Simulation summary

clean (100) surface of TiN, reaction [C5H7O2]* + Mo(cht)(CO)3 → [C5H7O2]Mo(cht)(CO)2* + CO (Mo(cht)(CO)3 = tricarbonyl(cycloheptatriene)molybdenum) at a full inhibitor layer of acetylacetone (enol) (bound by Hacac → C5H7O2* + ½ H2; 3.4 per nm²), 1.78 nm² cell by rev-vdW-DF2//r2SCAN+rVV10 (remark: not checked against measurements; from a constrained structure, not a true saddle; its electronic state is in doubt) -> E<sub>a</sub> from the adsorbed state 5.48 eV
disordered RuO2 layer on Ru(0001), with 3.8 OH per nm² (a model of ruthenium's native oxide), reaction O-H* + CoCp2 → O-Co(C5H5)* + CpH (CoCp2 = bis(cyclopentadienyl)cobalt), 1.57 nm² cell by optB88-vdW//r2SCAN+rVV10 (remark: r2SCAN+rVV10 missed its lab check on barriers; crowded by its periodic images; its electronic state is in doubt; one patch of a glass that a learned potential made; the adsorbed molecule is an ion) -> E<sub>a</sub> from the adsorbed state 2.05 eV
Si(100)-(2×1), with one H on each dimer atom, carrying the product of Ru(PhEt)(Et-chd) → Ru(PhEt)* + Et-chd, reaction RuH(PhEt)* + H2 → RuH(H2)* + PhEt, 1.18 nm² cell by optB88-vdW//r2SCAN+rVV10 (remark: not checked against measurements; a lower path may exist; the precursor's own reaction is doubtful; the products lie above the transition state) -> E<sub>a</sub> from the adsorbed state 1.19 eV, apparent activation energy relative to the separated reactants 1.08 eV
Si<sub>0.5</sub>Ge<sub>0.5</sub>(100) with Si–Ge dimers each carrying OH on the Si and H on the Ge, the OH alternating sides along the row, reaction MoO2Cl2 → MoO2Cl* + Cl* (opening one of the surface's Si-Ge bonds), 1.22 nm² cell by r2SCAN+rVV10 (remark: this method missed its lab check on barriers; a lower, reacted state exists; one random arrangement of the alloy; other bonds change too) -> E<sub>a</sub> from the adsorbed state 0.80 eV
AlN(0001), with NH2 on three in four of the top Al atoms and NH3 on the rest, carrying the product of N-H* + Ru(acac)3 → N-Ru(acac)2* + Hacac, reaction Ru(acac)2* + H2 → RuH(acac)* + Hacac, 1.00 nm² cell by optB88-vdW//r2SCAN+rVV10 (remark: not checked against measurements; a lower path may exist; the polar slab has an unscreened field; the precursor's own reaction is doubtful) -> E<sub>a</sub> from the adsorbed state 1.05 eV, apparent activation energy relative to the separated reactants 0.92 eV
bare (0001) face of ruthenium, reaction C5H9O2* + H2 → tBuCOOH + H* at a full inhibitor layer of pivalic acid (bound by tBuCOOH → C5H9O2* + ½ H2; 3.8 per nm²), 1.57 nm² cell by r2SCAN+rVV10 (remark: this method missed its lab check on layers' densities and losses; a bond of the adsorbed molecule is much longer than in the gas) -> E<sub>a</sub> from the adsorbed state 0.75 eV
a-HfO<sub>2</sub> with a surface OH coverage of 6.7 per nm², reaction acetone → acetone* (bound by its C and its O), 1.19 nm² cell by r2SCAN+rVV10 (remark: this method missed its lab check on barriers; one patch of a glass that a learned potential made) -> E<sub>a</sub> from the adsorbed state 0.44 eV, apparent activation energy relative to the separated reactants -0.62 eV
amorphous MoO3 with 4.1 OH per nm² (a model of molybdenum's native oxide), reaction C4H10O3P* + H2 → BuPO3H2 + H* at a full inhibitor layer of butylphosphonic acid (bound by BuPO3H2 + OH* → PC4H10O3* + H2O; 3.4 per nm²), 1.46 nm² cell by optB88-vdW//r2SCAN+rVV10 (remark: r2SCAN+rVV10 missed its lab check on layers' densities and losses; from a constrained structure, not a true saddle; one patch of a glass that a learned potential made; the reference surface relaxed to a lower form) -> E<sub>a</sub> from the adsorbed state 1.42 eV, apparent activation energy relative to the separated reactants 1.31 eV
bare W(110), reaction [C3H2N2]H* + MoCl5 → [C3H2N2]MoCl4* + HCl at a full inhibitor layer of imidazole (bound by imidazole → C3H3N2* + ½ H2; 6.1 per nm²), 1.48 nm² cell by optB88-vdW//r2SCAN+rVV10 (remark: not checked against measurements; from a constrained structure, not a true saddle; the adsorbed precursor is ionized, so this holds only at about one per cell) -> E<sub>a</sub> from the adsorbed state 2.49 eV
amorphous Ta<sub>2</sub>O<sub>5</sub> with 4.7 OH/nm² after O-H* + Ru(cymene)(chd) → O-Ru(cymene)(chd·H)*, reaction Ru(cymene)(chd·H)* + H2 → RuH(cymene)(chd·H)* + H* (with that H on an atom that held the fragment), 1.27 nm² cell by optB88-vdW//r2SCAN+rVV10 (remark: not checked against measurements; a lower path may exist; one patch of a glass that a learned potential made; the slab has a lower form) -> E<sub>a</sub> from the adsorbed state 1.04 eV, apparent activation energy relative to the separated reactants 0.89 eV
model native oxide of W: a-WO<sub>3</sub>, 4.1 OH nm⁻², reaction C6H11O* + H2O → C6H12O + OH* at a full inhibitor layer of 3-hexyne (bound by hexyne + H* → C6H11*; 2.7 per nm²), 1.46 nm² cell by optB88-vdW//r2SCAN+rVV10 (remark: r2SCAN+rVV10 missed its lab check on layers' densities and losses; one patch of a glass that a learned potential made) -> E<sub>a</sub> from the adsorbed state 1.56 eV, apparent activation energy relative to the separated reactants 1.10 eV, ΔE, separated reactants → adsorbed products 0.04 eV, reaction energy from the separated reactants to the separated products 0.69 eV, by-product desorption energy 0.65 eV
distorted bare cubic TaN(100) surface, reaction Hf(NEtMe)4 → C12H31HfN4* + H* (by C-H scission, on the surface's metal atoms; Hf(NEtMe)4 = tetrakis(ethylmethylamido)hafnium), 1.54 nm² cell by r2SCAN+rVV10 (remark: this method missed its lab check on barriers; a structure isn't fully relaxed; the ideal slab's distortion is peculiar to this cell) -> E<sub>a</sub> from the adsorbed state 1.12 eV, apparent activation energy relative to the separated reactants -2.75 eV